Q: What does r2SCAN+rVV10 give for a surface Co atom (bonded to H and 9 Co; level with the adsorbate-free surface's top heavy atom; one of 2 alike) beside reacted PhSH (split into C6H5S (on Co) and H (on Co)) on clean Co(0001) (coverage 1.19 per nm²) (remark: other products may be lower)?
A: The length of the Co–H bond is 1.71 Å, the smallest bonded Co–Co distance is 2.40 Å and the maximum Co–Co bond length is 2.47 Å.

Q: What does r2SCAN+rVV10 give for a surface Co atom (bonded to H and 7 Si; 0.5 Å below the adsorbate-free surface's top heavy atom) beside reacted SiH4 (split into SiH3 (on Co) and H (on Co and Si)) on uncovered (111) face of CoSi₂ with a terminal silicon–cobalt–silicon trilayer (coverage 0.91 per nm²) (remark: other products may be lower)?
A: The length of the Co–H bond is 1.60 Å, the Co-Si bond length (min) is 2.25 Å and the max. Co-Si bond distance is 2.37 Å.